r²SCAN gives monoclinic Au2 Ca8 Pt1 (C2/m) a states at the Fermi level per eV per atom of its element (Ca 3d) of 0.47, a states at the Fermi level per eV per atom of its element (Pt 5d) of 0.057 and a states at the Fermi level per eV per atom of its element (Au 5d) of 0.029.

r²SCAN predicts that hexagonal Ga15 Zn1 (P-6m2) has a states at the Fermi level per eV per atom of its element (Zn 3d) of 0.013, a states at the Fermi level per eV per atom of its element (Ga 4s) of 0.11 and a states at the Fermi level per eV per atom of its element (Ga 4p) of 0.27.

r²SCAN predicts that tetragonal Al9 Ca1 Rh2 (I4₁/amd) has a states at the Fermi level per eV per atom of its element (Ca 3d) of 0.36, a states at the Fermi level per eV per atom of its element (Rh 4d) of 0.32 and a states at the Fermi level per eV per atom of its element (Al 3p) of 0.26.

r2SCAN+rVV10 gives Ba2PdP (P21/m) a states at the Fermi level per eV per atom of its element (Ba 5d) of 0.75, a states at the Fermi level per eV per atom of its element (Pd 4d) of 0.19 and a states at the Fermi level per eV per atom of its element (P 3p) of 0.36.